Computed values

We ran r²SCAN on interstitial O in amorphous InGaZnO4 of low density (4.75 g/cm³) (charge -2, as an oxide ion, with O bonded to Zn at 2.07 Å, In at 2.09 Å, In at 2.19 Å) (remark: a learned potential made the glass) and found that its ω<sub>max</sub> of the defect (harmonic, host fixed) is 501 cm⁻¹ and its net atomic charge of that O from Bader analysis is -1.28 e.